Computed values

amorphous In-Ga-Zn-O (In:Ga:Zn = 1:1:2), Zn atom (bonded to 3 O; to 4 O without the defect; 1.74 Å from the defect) at an O vacancy (charge 0; the missing O was bonded to 1 Ga and 3 Zn; nearest metals Ga at 1.4 Å, Zn at 1.7 Å, Zn at 2.0 Å, Zn at 2.2 Å and In at 2.9 Å) by r2SCAN (remark: not checked against measurements; a learned potential made the glass; with the core hole its sign may differ) => initial-state ΔBE(Zn 1s) vs. the Zn mean in the defect-free film 0.41 eV, initial-state contribution to the Zn 1s binding energy shift, referenced to the same atom with no defect present 0.72 eV
amorphous InGaZnO4 of low density (5.24 g/cm³), Zn atom (bonded to 4 O; 3.42 Å from the defect) at an O vacancy (charge +2; the missing O was bonded to 1 In, 1 Ga and 1 Zn; nearest metals Zn at 2.2 Å, Ga at 3.0 Å, Zn at 3.4 Å, In at 3.4 Å and Zn at 3.4 Å) by r2SCAN (remark: not checked against measurements; a learned potential made the glass; the structure isn't a minimum in HSE06; includes a lasting rearrangement of the glass; without the cell's charged background, about 0.2 eV higher per unit of positive charge; with the core hole its sign may differ) => initial-state ΔBE(Zn 1s) vs. the Zn mean in the defect-free film 0.39 eV, initial-state contribution to the Zn 1s binding energy shift, referenced to the same atom with no defect present 0.32 eV
amorphous In-Ga-Zn-O (In:Ga:Zn = 4:2:3), Zn atom (bonded to 4 O; 3.39 Å from the defect) at an O vacancy holding one H (charge -1; as H on metal; the missing O was bonded to 1 In, 1 Ga and 2 Zn; nearest metals Zn at 1.6 Å, In at 2.0 Å, In at 2.2 Å, Zn at 2.3 Å and Ga at 3.0 Å) by r2SCAN (remark: not checked against measurements; a learned potential made the glass; it may ionize in a larger cell; metals trap two of the electrons, and in HSE06 such forms are almost never as stable as charge +1; without the cell's charged background, about 0.2 eV higher per unit of positive charge; with the core hole its sign may differ) => initial-state ΔBE(Zn 1s) vs. the Zn mean in the defect-free film 0.24 eV, initial-state contribution to the Zn 1s binding energy shift, referenced to the same atom with no defect present 0.01 eV
amorphous In-Ga-Zn-O (In:Ga:Zn = 1:1:4), Zn atom (bonded to 4 O; 3.57 Å from the defect) at an O vacancy holding one H (charge -1; as H on metal; the missing O was bonded to 1 In, 1 Ga and 1 Zn; nearest metals Ga at 2.0 Å, In at 2.1 Å, Zn at 2.4 Å, In at 3.2 Å and Zn at 3.5 Å) by r2SCAN (remark: not checked against measurements; a learned potential made the glass; it may ionize in a larger cell; metals trap two of the electrons, and in HSE06 such forms are almost never as stable as charge +1; without the cell's charged background, about 0.2 eV higher per unit of positive charge; with the core hole its sign may differ) => initial-state ΔBE(Zn 1s) vs. the Zn mean in the defect-free film -0.38 eV, initial-state contribution to the Zn 1s binding energy shift, referenced to the same atom with no defect present -0.05 eV
amorphous ternary oxide containing indium and zinc in a mole ratio of 1 to 3, Zn atom (bonded to 4 O; 3.88 Å from the defect) (the lower in shift of 2 such) at an O vacancy (charge 0; the missing O was bonded to 1 In and 3 Zn; nearest metals Zn at 1.4 Å, Zn at 1.8 Å, In at 2.0 Å, Zn at 2.5 Å and Zn at 3.1 Å) by r2SCAN (remark: not checked against measurements; a learned potential made the glass; the structure isn't a minimum in HSE06; with the core hole its sign may differ) => initial-state ΔBE(Zn 1s) vs. the Zn mean in the defect-free film -0.16 eV, initial-state contribution to the Zn 1s binding energy shift, referenced to the same atom with no defect present 0.10 eV
amorphous ternary oxide containing indium and zinc in a mole ratio of 1 to 2, Zn atom (bonded to 4 O; 3.88 Å from the defect) at an O vacancy (charge +2; the missing O was bonded to 3 In and 2 Zn; nearest metals Zn at 2.2 Å, In at 2.4 Å, In at 2.4 Å, Zn at 2.4 Å and In at 2.6 Å) by r2SCAN (remark: not checked against measurements; a learned potential made the glass; without the cell's charged background, about 0.2 eV higher per unit of positive charge; with the core hole its sign may differ) => initial-state ΔBE(Zn 1s) vs. the Zn mean in the defect-free film 0.58 eV, initial-state contribution to the Zn 1s binding energy shift, referenced to the same atom with no defect present 0.06 eV
amorphous ternary oxide containing indium and zinc in a mole ratio of 1 to 1, Zn atom (bonded to 4 O; 3.47 Å from the defect) at interstitial H (charge -1; as a hydroxyl; nearest metals Zn at 2.4 Å, Zn at 2.6 Å, Zn at 2.7 Å, Zn at 2.7 Å and Zn at 2.9 Å) by r2SCAN (remark: not checked against measurements; a learned potential made the glass; it may ionize in a larger cell; metals trap two of the electrons, and in HSE06 such forms are almost never as stable as charge +1; includes a lasting rearrangement of the glass; without the cell's charged background, about 0.2 eV higher per unit of positive charge; with the core hole its sign may differ) => initial-state ΔBE(Zn 1s) vs. the Zn mean in the defect-free film 0.00 eV, initial-state contribution to the Zn 1s binding energy shift, referenced to the same atom with no defect present -0.17 eV
amorphous ternary oxide containing indium and zinc in a mole ratio of 1 to 5, Zn atom (bonded to 4 O; 3.55 Å from the defect) at an O vacancy (charge 0; the missing O was bonded to 1 In and 4 Zn; nearest metals Zn at 1.7 Å, Zn at 1.7 Å, In at 2.3 Å, Zn at 2.3 Å and Zn at 2.4 Å) by r2SCAN (remark: not checked against measurements; a learned potential made the glass; it may ionize in a larger cell; with the core hole its sign may differ) => initial-state ΔBE(Zn 1s) vs. the Zn mean in the defect-free film -0.01 eV, initial-state contribution to the Zn 1s binding energy shift, referenced to the same atom with no defect present -0.03 eV
amorphous In-Ga-Zn oxide (In:Ga:Zn = 2:3:1), Zn atom (neighbours O at 1.90, 1.92, 1.96 and 2.09 Å; nearest metal Ga at 2.99 Å), defect-free, quenched sample 1 by r2SCAN (remark: not checked against measurements; a learned potential made the glass) => initial-state ΔBE(Zn 1s) vs. the Zn mean in the defect-free film 0.17 eV
amorphous In-Ga-Zn-O (In:Ga:Zn = 2:1:1), Zn atom (bonded to 4 O; 3.19 Å from the defect) at an O vacancy holding one H (charge -1; as H on metal; the missing O was bonded to 2 In and 1 Ga; nearest metals In at 1.9 Å, Ga at 2.1 Å, In at 2.3 Å, Zn at 2.7 Å and Zn at 3.2 Å) by r2SCAN (remark: not checked against measurements; a learned potential made the glass; it may ionize in a larger cell; metals trap two of the electrons, and in HSE06 such forms are almost never as stable as charge +1; without the cell's charged background, about 0.2 eV higher per unit of positive charge; with the core hole its sign may differ) => initial-state ΔBE(Zn 1s) vs. the Zn mean in the defect-free film -0.38 eV, initial-state contribution to the Zn 1s binding energy shift, referenced to the same atom with no defect present -0.05 eV
amorphous ternary oxide containing gallium and zinc in a mole ratio of 1 to 5, Zn atom (bonded to 4 O; 3.75 Å from the defect) at an O vacancy holding one H (charge -1; as H on metal; the missing O was bonded to 4 Zn; nearest metals Zn at 1.4 Å, Zn at 1.6 Å, Zn at 1.8 Å, Zn at 2.2 Å and Zn at 3.6 Å) by r2SCAN (remark: not checked against measurements; a learned potential made the glass; metals trap two of the electrons, and in HSE06 such forms are almost never as stable as charge +1; without the cell's charged background, about 0.2 eV higher per unit of positive charge; with the core hole its sign may differ) => initial-state ΔBE(Zn 1s) vs. the Zn mean in the defect-free film 0.01 eV, initial-state contribution to the Zn 1s binding energy shift, referenced to the same atom with no defect present 0.06 eV
amorphous In-Ga-Zn-O (In:Ga:Zn = 1:3:2), Zn atom (bonded to 5 O; 3.23 Å from the defect) at interstitial H (charge -1; as H on metal; nearest metals Zn at 1.7 Å, In at 1.8 Å, Ga at 2.8 Å, In at 3.2 Å and Zn at 3.2 Å) by r2SCAN (remark: not checked against measurements; a learned potential made the glass; the structure isn't a minimum in HSE06; usually not the lowest form at this charge; without the cell's charged background, about 0.2 eV higher per unit of positive charge; with the core hole its sign may differ) => initial-state ΔBE(Zn 1s) vs. the Zn mean in the defect-free film -0.71 eV, initial-state contribution to the Zn 1s binding energy shift, referenced to the same atom with no defect present -0.07 eV